Simulation summary

PET-OMAD-S (machine-learned potential) gives MoWRh6 [P-6m2] a formation energy of -0.29 eV/atom. RPA@PBEsol predicts that cubic Mn2FeIn [No. 216] (remark: not the ground state; doubtful: it includes the strain energy of another functional's geometry) has a formation energy of 0.23 eV/atom. SevenNet-0 (machine-learned potential) predicts that Cu2ZnIn2Se2S3 [Cm] has a formation energy of -0.52 eV/atom. PET-OMAD-S (machine-learned potential) predicts that orthorhombic NbW3 [No. 71] has a formation energy of -0.03 eV/atom.